DFT results

K2PbO2 (P-1), N substituting for O (site 1 of 4), 1 in 16
functional: GW (G0W0@r2SCAN)
theoretical largest energy gap near the Fermi level: 2.559 eV
theoretical E$_{LUMO}$ − E$_{HOMO}$: 2.559 eV

B2Cd2O5 (P-1, #2), substitutional Zn on the B site (site 1 of 2), 1 in 8
functional: r2SCAN
theoretical largest energy gap near the Fermi level: 2.478 eV
theoretical E$_{LUMO}$ − E$_{HOMO}$: 0.114 eV

yttrium lutetium nitride YLuN$_{2}$ (P$\bar{3}$m1, no. 164), S$_{N}$ center (next to 6 Y), doped with 5.56% sulfur
functional: HSE06
theoretical largest energy gap near the Fermi level: 0.974 eV
theoretical E$_{LUMO}$ − E$_{HOMO}$: 0.000 eV

ZnSeO3 (Pnma)
functional: PBEsol
theoretical largest energy gap near the Fermi level: 3.534 eV
theoretical E$_{LUMO}$ − E$_{HOMO}$: 3.534 eV

rubidium gadolinium copper sulfide RbGd$_{2}$CuS$_{4}$ (Cmcm, no. 63), Lu$_{Gd}$ center, doped with 12.5% lutetium
functional: DD-PBE0
theoretical largest energy gap near the Fermi level: 1.666 eV
theoretical E$_{LUMO}$ − E$_{HOMO}$: 1.666 eV
total spin moment per cell: 49 Bohr magnetons
maximum site-projected spin moment: 6.833 Bohr magnetons

K$_{2}$Cu$_{2}$GeS$_{4}$ (P2/c, no. 13)
functional: ωB97X
theoretical largest energy gap near the Fermi level: 7.609 eV
theoretical E$_{LUMO}$ − E$_{HOMO}$: 7.609 eV
experiment: K2Cu2GeS4 (monoclinic): band gap = 2.3 eV (single crystal)

UB2O6, Be substituting for B in a sheet, 1 in 6
functional: HISS
theoretical largest energy gap near the Fermi level: 3.900 eV
total spin moment per cell: 1 Bohr magnetons
maximum site-projected spin moment: 0.560 Bohr magnetons

Hg$_{6}$SeTe$_{5}$ (P2, no. 3), Se$_{Te}$ (q = 0) center (site 2 of 3), 24-site supercell
functional: PBEsol
theoretical largest energy gap near the Fermi level: 0.347 eV
theoretical E$_{LUMO}$ − E$_{HOMO}$: 0.347 eV

Sr$_{2}$CaSbBr$_{3}$ (P4/mmm, no. 123)
functional: HSE06
theoretical largest energy gap near the Fermi level: 2.247 eV
theoretical E$_{LUMO}$ − E$_{HOMO}$: 2.247 eV

Ga$_{8}$Se$_{5}$S$_{3}$ (P3m1, no. 156), Ge$_{Ga}$ center (site 2 of 8), 1 of 24 replaced
functional: HSE06+D3(BJ)
theoretical largest energy gap near the Fermi level: 0.638 eV
theoretical E$_{LUMO}$ − E$_{HOMO}$: 0.243 eV
maximum site-projected spin moment: 0.155 Bohr magnetons

ScZn2SbO6 (R3)
functional: SCAN0
theoretical largest energy gap near the Fermi level: 5.583 eV
theoretical E$_{LUMO}$ − E$_{HOMO}$: 5.583 eV

InGa$_{3}$Se$_{3}$S (R3m, no. 160), Va$_{Ga}$ (q = 0) center (next to 1 Ga and 3 Se), 32-site supercell
functional: HSE06+D3(BJ)
theoretical largest energy gap near the Fermi level: 0.915 eV
theoretical E$_{LUMO}$ − E$_{HOMO}$: 0.000 eV

TiGeO$_{4}$ (P2$_{1}$2$_{1}$2, no. 18)
functional: DD-RSH-CAM
theoretical largest energy gap near the Fermi level: 5.056 eV
theoretical E$_{LUMO}$ − E$_{HOMO}$: 5.056 eV

rubidium lithium thorium oxide Rb$_{2}$Li$_{2}$ThO$_{4}$ (C2/m, no. 12), N$_{O}$ center (4-fold site), 1 of 16 replaced
functional: HSE06
remark: doubtful
theoretical largest energy gap near the Fermi level: 2.604 eV

rubidium cadmium germanide Rb$_{2}$CdGe (Cmcm, no. 63)
functional: r2SCAN
theoretical largest energy gap near the Fermi level: 0.353 eV
theoretical E$_{LUMO}$ − E$_{HOMO}$: 0.353 eV

stannite Cu$_{2}$HgSiTe$_{4}$ (I$\bar{4}$2m, no. 121)
functional: r2SCAN+rVV10
theoretical largest energy gap near the Fermi level: 0.296 eV
theoretical E$_{LUMO}$ − E$_{HOMO}$: 0.296 eV